We ran r2SCAN on CoAl (Pm-3m) (in tension along [100], other stresses relaxed) (remark: run without spin, though a magnetic state lies lower at the highest stress; past the first instability in r2SCAN) and found that its elastic strain energy per atom under a tensile strain of 57.5% is 941.4 meV per atom, its elastic strain energy per atom under a tensile strain of 60% is 1007.8 meV per atom, its elastic strain energy per atom under a tensile strain of 62.5% is 1074.5 meV per atom, its elastic strain energy per atom under a tensile strain of 65% is 1140.9 meV per atom, its elastic strain energy per atom under a tensile strain of 67.5% is 1206.7 meV per atom and its elastic strain energy per atom under a tensile strain of 70% is 1271.6 meV per atom.
We ran PBEsol ΔSCF on r²SCAN+rVV10 geometries on a surface Si atom (bonded to 3 N, and to N of the adsorbate; 0.3 Å above the adsorbate-free surface's top heavy atom) beside intact adsorbed HNMe2 on bare β-Si3N4(10-10) (coverage 0.76 per nm²) (remark: its lab check passed, but had no case like this; a bond of the surface opens) and found that its E_B(Si 2p3/2) (adsorbate-free surface E_vac = 0, calibrated to one experimental line) is 107.90 eV and its Si 2p3/2 BE shift from the substrate signal is 0.63 eV.
We ran detailed balance with unit sticking on r²SCAN+rVV10//rev-vdW-DF2 on Zr(CH3O)(MeCp)2(CH3) adsorbed on Si-terminated ZrSi2(021) (axes c < a < b) (remark: the same calculation in rev-vdW-DF2 missed its lab check on binding energies) and found that its lg(k_des/s⁻¹) at T = 200 °C is 3.0, its lg(k_des/s⁻¹) at T = 300 °C is 5.8 and its lg(k_des/s⁻¹) at T = 400 °C is 7.8.
We ran r²SCAN on HSE06 geometries on a Mg–Nb defect pair (MgHf–NbHf) in baddeleyite-type hafnium(IV) oxide (charge 0, spin 1/2, about C1 symmetry, nucleus: O with 3 Hf at 2.05 to 2.19 Å, 2.63 Å from the atom with the most spin) (remark: this charge is never the stable one; the sign means little, as η is near 1) and found that its C_Q(¹⁷O) is -1.67 MHz.
When the elementary step CHC(O)CHC(O)O* + * → CC(O)CHC(O)O* + H* on Rh(100) is calculated with r²SCAN+rVV10//rev-vdW-DF2 (remark: not checked against measurements), the ΔE of reaction with adsorbates at infinite separation is -0.02 eV.
We ran r²SCAN + T-matrix and Boltzmann transport on Cr on the Ga site (CrGa) in gallium monoarsenide (charge state 0, 3 unpaired spins, defect concentration 1e20 cm⁻³) (remark: this method missed its lab check; leaves out scattering by the defect's spin or reorientation; rough, as its electronic state depends on the k-points) and found that its average mass-only phonon-defect scattering rate at 0.5 THz is 0.00071 ns⁻¹, its average mass-only phonon-defect scattering rate at 1 THz is 0.013 ns⁻¹, its average mass-only phonon-defect scattering rate at 1.5 THz is 0.10 ns⁻¹, its average mass-only phonon-defect scattering rate at 2 THz is 0.73 ns⁻¹, its average mass-only phonon-defect scattering rate at 3 THz is 3.5 ns⁻¹ and its average mass-only phonon-defect scattering rate at 4 THz is 0.55 ns⁻¹.
When the surface reaction TiCl4(ads) + SiH3(ads) → TiCl3(ads) + SiH3Cl(ads) on Si/Ti-terminated Ti5Si3(0001) is calculated with harmonic transition-state theory on rev-vdW-DF2 (remark: this method missed its lab check on barriers; the program warned about an electronic state; a much lower path may exist; only an estimate, as no saddle converged; further bonds break past the saddle), the log10 of the forward rate coefficient in s⁻¹ per surface site at 200 °C, for unit coverages of the reactants is -18.4, the log10 of the forward rate coefficient in s⁻¹ per surface site at 300 °C, for unit coverages of the reactants is -12.8, the log10 of the forward rate coefficient in s⁻¹ per surface site at 400 °C, for unit coverages of the reactants is -8.8 and the log10(k_rev/s⁻¹) at 300 °C, per site at unit coverages is -19.7.
We ran LAK on r²SCAN geometries on an In atom (bonded to 6 O; to 5 O without the defect; 3.56 Å from the defect) at an O vacancy (charge +2; the missing O was bonded to 4 In; nearest metals In at 2.1 Å, In at 2.2 Å, In at 2.4 Å, In at 2.7 Å and In at 3.2 Å) in amorphous oxide of In and Ga in the atomic ratio 2:1 (remark: such values missed their lab check, which had only other elements; a learned potential made the glass) and found that its QCC C_Q for In-115 is -175 MHz.
When the reactant complex of the gas-phase oxygen transfer Cu(acac) + N2O → CuO(acac) + N2 (singlet; acac: acetylacetonate) is calculated with ωB97M-V//ωB97X-D3(BJ) (remark: not checked against measurements), the enthalpy at 298 K with respect to the infinitely separated reactants is -54.2 kJ/mol.
When La,H-codoped polar orthorhombic Hf0.5Zr0.5O2 (Pca2₁) with La on 3.12% of cation sites and H on 1.56% of anion sites (stress-free, Zr16Hf15LaO63H SQS supercell, one configuration) is calculated with HSE06 (remark: not checked against measurements), the average high-frequency dielectric constant ε_∞ is 4.56.
When As on the O site (AsO) in hafnium(IV) silicate (I41/amd, no. 141) is calculated with DD-RSH-CAM (remark: the carriers may be the host's own; a charge may not be stable; this method missed its lab check), the highest stable defect charge state is 7 e.
We ran PBEsol on r²SCAN geometries on amorphous Si2N2O with one added Ir atom (averaged over the lowest-energy site in each cell) (remark: not checked against measurements; a learned potential made the glass; the guest binds to a flaw of the glass in some cells; inside a band) and found that its (3+/2+) triple donor level above the valence band is -0.90 eV.
When the vapor-phase oxidative insertion of the acetylacetonate complex Cu(acac) into CH3CH2I yielding Cu(C2H5)(acac)I (acac: acetylacetonate) is calculated with transition-state theory with Eckart tunneling on PW6B95-D3(BJ)//ωB97X-D3(BJ) (remark: the same calculation in ωB97M-V missed its lab check on rates; overstated, as the saddle lies below the reactants; may be far slower at low pressure; backside and radical paths weren't searched), the log10 rate constant (cm3 molecule-1 s-1, 100 °C, high-P limit) is -10.2, the log10 rate constant (cm3 molecule-1 s-1, 200 °C, high-P limit) is -11.1, the log10 rate constant (cm3 molecule-1 s-1, 300 °C, high-P limit) is -11.7 and the log10 rate constant (cm3 molecule-1 s-1, 400 °C, high-P limit) is -12.1.
When the reaction O-H* + SiHMe(OEt)2 → O-SiHMe(OEt)* + EtOH (first ligand exchange) on hydroxylated α-Al2O3(0001), with 15.3 bridging OH per nm² (1.37 nm² cell) is calculated with rev-vdW-DF2//r²SCAN+rVV10 (remark: r2SCAN+rVV10 missed its lab check on barriers; a higher saddle may lie on the way), the intrinsic activation energy (adsorbed state to transition state) is 0.93 eV, the E(TS) − E(separated reactants) is 0.09 eV, the ΔE‡_rev (adsorbed products → TS) is 1.02 eV and the overall barrier height including desorption, max(E_j − E_i) over all states i and later states j is 0.93 eV.
When gaseous ZrF4(PH3) (name: tetrafluoro(phosphine)zirconium) is calculated with binary-encounter-Bethe (BEB) theory on G0W0 levels//ωB97X-D3(BJ) (remark: not checked against measurements), the total electron-impact ionization cross section Q_ion(12 eV) is 0.0155 Å², the total electron-impact ionization cross section Q_ion(15 eV) is 0.376 Å², the total electron-impact ionization cross section Q_ion(20 eV) is 2.86 Å², the total electron-impact ionization cross section Q_ion(30 eV) is 6.90 Å², the total electron-impact ionization cross section Q_ion(50 eV) is 10.8 Å² and the total electron-impact ionization cross section Q_ion(70 eV) is 12.3 Å².
We ran PBEsol on polar orthorhombic (Pca21) HfO2 with Sc on 6.25% of the cation sites and compensating vacancies on 1.56% of the O sites ((111) film at -1% biaxial strain, one quasi-random Hf30Sc2O63 cell, uniform polarization reversal with the polar and spacer layers swapping roles) (remark: not checked against measurements) and found that its ferroelectric switching energy barrier is 66.9 meV per formula unit, its ΔE between final and initial polarization states, E_final − E_initial, with dopants kept on their original sites is 15.1 meV per formula unit and its half of the polarisation reversal 2P_s along the c-axis is 53.4 μC/cm2.
When the reaction O-H* + Sn(iPr)(NMe2)3 → O-Sn(iPr)(NMe2)2* + HNMe2 (first ligand exchange) on hydroxylated β-Ga2O3(010), with 5.8 terminal OH and 5.8 bridging OH per nm² (1.37 nm² cell) is calculated with RPBE//r²SCAN+rVV10 (remark: r2SCAN+rVV10 missed its lab check on barriers; a lower path may exist), the ΔE‡ (from the adsorbed state) is 0.31 eV, the apparent barrier referenced to separated reactants is 0.95 eV, the ΔE‡_rev (adsorbed products) is 0.25 eV and the energetic span δE, max(E_j − E_i) with state j after state i, desorption included is 0.95 eV.
When (Be, Ge)-codoped w-AlN with Be on 4.17% and Ge on 4.17% of cation sites (unstressed, one Al44Be2Ge2N48 SQS, +P to −P along the lowest unconstrained path located, 48 f.u. switched) is calculated with LDA (remark: not checked against measurements), the ferroelectric switching energy barrier is 93.4 meV per formula unit.
We ran r2SCAN on a Mg–Si defect pair (MgZr–SiZr) in monoclinic zirconium(IV) oxide (P21/c, no. 14) (charge -2, C1 symmetry, atom: the defect's Si, with 4 O and 1 Mg as neighbours) (remark: the structure may be metastable in r2SCAN) and found that its largest wavenumber from the one-atom partial Hessian (rest of the lattice frozen) is 652 cm-1, its middle principal Einstein frequency of the atom with the rest of the lattice held fixed is 638 cm-1 and its lowest vibrational wavenumber from the single-atom partial Hessian (all other atoms frozen) is 523 cm-1.
We ran r²SCAN+rVV10 on the reaction O(surface) + 2 HF(g) → 2 F(surface) + H2O(g) on initially bare WO3(001) (monoclinic phase), 5.5 O/nm² exchanged, 2 F in for every O out (1.08 nm^2 surface supercell) (remark: not checked against measurements; a rebuilt layer, which a real surface needn't reach) and found that its mean differential reaction energy over the range from zero to this coverage is -0.78 eV and its incremental reaction energy, averaged from 3.7 per nm² up to this coverage is -0.30 eV.
When an In atom (bonded to 6 O; 2.83 Å from the defect) at an O vacancy holding two H (charge +2; as one H on metal and a hydroxyl; the missing O was bonded to 4 In; nearest metals In at 2.2 Å, In at 2.2 Å, In at 2.2 Å, In at 2.7 Å and In at 3.8 Å) in amorphous In-Ga oxide (In:Ga = 3:1) is calculated with HSE06 on r²SCAN geometries (remark: such values missed their lab check, which had only other elements; a learned potential made the glass), the QCC C_Q for In-115 is 268 MHz.
When a Zn atom (bonded to 4 O; 3.73 Å from the defect) at an O vacancy with two H 2.1 and 4.1 Å away (charge +2; as one H on metal and a hydroxyl; the missing O was bonded to 1 In and 2 Ga; the metals nearest to the vacant site are Ga at 2.4 Å, In at 2.5 Å, Ga at 2.6 Å, In at 3.2 Å and In at 3.3 Å) in In-Ga-Zn oxide (amorphous, 3:2:1 metal atomic ratio) is calculated with LAK on r²SCAN geometries (remark: such values missed their lab check; a learned potential made the glass), the ⁶⁷Zn quadrupole coupling constant (C_Q) is -20.0 MHz.
When an O vacancy with added H and OH near the interface of SiO2 on Si(001) (model 3) (1.8 Å into the a-SiO2 from interface 1) is calculated with HISS (remark: one site in one model; a lower structure may be missing; its depth differs with its charge; not checked against measurements), the binding energy (positive if bound) relative to a free H atom and a free OH radical (charge 0 before and after) is 6.97 eV, the binding energy (positive if bound) relative to a free H atom and a free OH radical (Fermi level at the VBM of Si) is 6.97 eV, the binding energy (positive if bound) relative to a free H atom and a free OH radical (Fermi level at mid-gap of Si) is 6.97 eV and the binding energy (positive if bound) relative to a free H atom and a free OH radical (Fermi level at the CBM of Si) is 6.97 eV.
We ran RPBE//rev-vdW-DF2 on the reaction Ni(Me-amd)2(g) + Si2H6(g) → NiSi2(s) + 2 CH3NC(CH3)NCH2(g) + 4 H2(g) (Me-amd: N,N'-dimethylacetamidinate) (remark: this method missed its lab check, putting depositions too far uphill) and found that its reaction energy (electronic) is 0.40 eV, its reaction Gibbs energy at 200 °C with all gaseous species at partial pressures of 1 bar is -2.31 eV, its reaction Gibbs energy at 300 °C with all gaseous species at partial pressures of 1 bar is -2.79 eV and its reaction Gibbs energy at 400 °C with all gaseous species at partial pressures of 1 bar is -3.27 eV.